SnGeMoSiO6 (space group R3) was studied in r2SCAN+rVV10 (remark: doubtful: the cell and its end members may not have kept one structure), where its energy of mixing ΔE_mix (reference states: Sn2MoSiO6 and Ge2MoSiO6, both in space group R3) equals -3.682 meV per atom.